First-principles data

Compound & Space group & Case & Method & Remark & Result & experiment \\
\hline
half-Heusler YNiBi & - & under biaxial strain of -2% in the (001) plane & PET-OMat-S+D3(BJ) (machine-learned potential) & - & frequency of the lowest Γ-point optical mode (negative values denote imaginary frequencies) 150.5 cm-1 & - \\
PbFCl-type bismuth oxybromide & - & under biaxial strain of -3% in the (001) plane & HSE06+D3 & - & computed minimum vertical band gap 4.002 eV; median energy of optical transitions 7.011 eV; strain energy 20.07 meV atom⁻¹; average in-plane stress (σ$_{xx}$ + σ$_{yy}$)/2 (tensile > 0) -5.015 GPa & unstrained BiOBr (P4/nmm): smallest direct gap = 3.0 eV (293 K, optical absorption) \\
BaSr$_3$Y$_2$O$_6$ & C2 & - & PBEsol & - & DOS near E$_F$ (about ±0.4 eV) 0.233 states/eV per atom & - \\
Fe2PtPd3Ir2 & Pmmm & - & PBEsol+DMFT & - & highest long-lived on-site d-electron moment in the paramagnetic (PM) phase 2.625 Bohr magnetons; maximum instantaneous local moment of a d shell 2.844 Bohr magnetons & - \\
Fe$_3$GaAl$_2$ & P4/mmm & - & r2SCAN & doubtful: it relaxed to a cell whose proportions differ from the given one's by over 8% & elastic modulus C$_{44}$ 57.22 GPa; maximum site-projected spin moment 2.264 Bohr magnetons; local orbital moment on the most magnetic species 0.034 Bohr magnetons & - \\
PtCuAl$_2$ & Imm2 & - & PBEsol & - & ρ$_{calc}$ 9.248 g cm⁻³; average nearest-neighbor distance ⟨d$_{NN}$⟩ 2.582 Å; a-axis length 2.874 Å; unit-cell parameter b 8.025 Å; c 4.868 Å; mean Pt-site bond distance (CN = 12) 2.716 Å & - \\
Hf$_6$GaAs$_2$ & P3 & - & HSE06 & - & computed energy gap 0.00 eV & - \\
MnAu$_8$Cu$_2$ & C2/m & (100) biaxial strain, ε$_∥$ = +1.5%, ε$_⊥$ = 0 & HSEsol & - & DOS near E$_F$ (about ±0.4 eV) 0.246 states/eV per atom; degree of spin polarisation around E$_F$ -1.91 %; maximum site-projected spin moment 4.512 Bohr magnetons & - \\
In$_3$B$_2$Sb$_5$ & I-4m2 & - & r2SCAN & - & DOS near E$_F$ (about ±0.2 eV) 0.087 states/eV per atom & - \\
TiSn3S2Se4Te2 & P3m1 & on the lattice of TiMo3S2Se4Te2 & PBEsol+DMFT & - & highest long-lived on-site d-electron moment in the paramagnetic (PM) phase 0.300 Bohr magnetons; maximum instantaneous local moment of a d shell 1.667 Bohr magnetons; quasiparticle mass enhancement 1/Z 1.080 & - \\
Cr$_4$NiGaC$_2$ & P-6m2 & +0.75% [11-20] uniaxial strain & r2SCAN & - & cell volume per atom 10.6 Å^3/atom & - \\
InAl$_2$GaAs$_2$Sb$_2$ & Cm & - & r2SCAN & - & a-axis length 15.72 Å; unit-cell parameter b 4.253 Å; c 7.347 Å; ρ$_{calc}$ 4.810 g cm⁻³; average nearest-neighbor distance ⟨d$_{NN}$⟩ 2.543 Å; conventional unit-cell parameter β 117.4 degrees & - \\
Sc$_4$PdPt$_2$Ga & R-3m & ε = +1.5% along [0001], all other strain components zero & r2SCAN & - & DOS near E$_F$ (about ±0.2 eV) 0.518 states/eV per atom; strain energy 2.420 meV atom⁻¹; stress along the uniaxial loading direction (positive for tension) 2.841 GPa & - \\
LaAlRu2O6 & R3 & - & LDA & doubtful: it includes the strain energy of another functional's geometry & E$_f$ -2.24 eV atom⁻¹ & - \\
CaPdGa2Ge & I4mm & - & PBEsol & - & cell volume per atom 18.8 Å^3/atom & - \\
C$_8$H$_{10}$N$_2$ & P2$_1$/c & under 6 GPa pressure & HSE06+D3(BJ) & - & computed minimum vertical band gap 6.999 eV; m$_h$* (harmonic average over directions) 1.231 m_e & - \\